First-principles data

trigonal divanadium carbide [P-3m1] by PBEsol => compression modulus 235 GPa
tetragonal sodium uranium molybdenum oxide (Na4UMo4O16) [I41/a] by r2SCAN => compression modulus 47 GPa
tetragonal neodymium tin telluride (Nd2SnTe) [I41/amd] by r2SCAN => compression modulus 55 GPa
tetragonal silver zinc gallium selenide (AgZn2GaSe4) [I-42m] by r2SCAN => compression modulus 62 GPa
Ag3Zn4F12 [Im-3] by r2SCAN+rVV10 => compression modulus 105 GPa
triclinic AgGe15Te8Se8 [P1] by r2SCAN => compression modulus 28 GPa
SrIrO4 [C2/c] by r2SCAN => compression modulus 74 GPa
tetragonal intermetallic HgCd2 [I4/mmm] by r2SCAN+rVV10 => compression modulus 56 GPa